* rock-salt RbF (space group Fm-3m), (110) surface, ending in half a plane of RbF over RbF, from the bulk band edges: r²SCAN CBM depth below vacuum -0.12 eV
* LiGaO₂ (110) surface (space group Pna2₁, No. 33), outermost layer LiO, subsurface Li, from the bulk band edges: r²SCAN CBM depth below vacuum 3.24 eV
* CsB5O8 (space group P21/c), (011) surface, ending in B over O, from the bulk band edges: HSE CBM depth below vacuum 0.84 eV
* spinel ZnCr₂S₄ (110) surface, outermost layer half a layer of S, subsurface half a layer of Cr, half a layer of S and ZnCrS₂, from the bulk band edges: r²SCAN CBM depth below vacuum 5.35 eV
* KAuO2 (space group Pmmm), (010) surface, ending in half a plane of K over AuO2, from the bulk band edges: HSE CBM depth below vacuum 0.88 eV
* Cd5TeS4 (space group I-4m2), (100) surface, ending in Cd5TeS4 over Cd5TeS4, from the bulk band edges: r²SCAN+rVV10 CBM depth below vacuum 4.77 eV
* cubic Ho₂O₃ (110) surface, outermost layer HoO₂, subsurface O, 2 Ho, O, HoO₂ and Ho₄O₆, from the bulk band edges: r²SCAN (remark: 4f levels left out) CBM depth below vacuum 0.85 eV
* Ag2GaAlS4 (space group I-4), (110) surface, ending in S over AgGa, from the bulk band edges: HSE CBM depth below vacuum 4.00 eV
* ordered Cd₀.₂₅Zn₀.₇₅Te (110) surface (space group P4̄3m, No. 215), outermost layer Te, subsurface 2 Zn, from the bulk band edges: r²SCAN+rVV10 CBM depth below vacuum 3.88 eV
* Cu₃Ti₂Ta₂O₁₂ (001) surface (space group C2/m, No. 12), outermost layer 2 O, subsurface Cu₂Ti₂O₂, from the bulk band edges: r²SCAN CBM depth below vacuum 5.34 eV
* CaZn₂N₂ (101̄1) surface (space group P3̄m1, No. 164), outermost layer Zn, subsurface N, from the bulk band edges: HSE CBM depth below vacuum 1.87 eV
* YPS (001) surface (space group Pnma, No. 62), outermost layer S, subsurface S and Y, from the bulk band edges: r²SCAN CBM depth below vacuum 5.12 eV